Within DFT-r2SCAN, PtGaF6 (space group P-1) is found to have a calculated energy band gap of 1.66 eV.
Within r²SCAN+U+rVV10, Tl3Mn2GeCl9 (space group P-3m1) is found to have a net magnetic moment μ of 0.00 μB per atom.
Ba2Pd4ZnAs3 (space group P-4m2) was studied in DFT-r2SCAN, where its resistivity × MFP, worst axis equals 53.4 ×10⁻¹⁶ Ω m².
Hf3S (space group Cmcm) was studied in DFT-r2SCAN, where its sulfur electric field gradient (Vzz) equals -2.73 ×10²¹ V/m², its S-site field-gradient asymmetry parameter equals 0.79, its absolute value of eQV_zz/h at the sulfur nucleus equals 4.58 MHz and its position of the highest-frequency peak in the sulfur NQR spectrum equals 2.52 MHz.